When Al6Sb5As (Pm, monoclinic) (uniaxial strain ε = -3% along [100]) is calculated with HSE06@PBE, the calculated smallest direct gap is 1.113 eV.

We ran DFT (PBEsol) on Mo2N (R-3m) (on the lattice of Ti2N) and found that its mean distance to the nearest neighbour is 2.140 Å and its mean distance from the Mo site to its 3 nearest neighbours is 2.140 Å.

When K3Cl2Br (Immm, orthorhombic) is calculated with WC, the volume is 32.5 Å³/atom.

When Al5P3As2 (I-4m2, tetragonal) is calculated with mBJ (remark: doubtful), the mean electron effective mass is 0.38 m_e.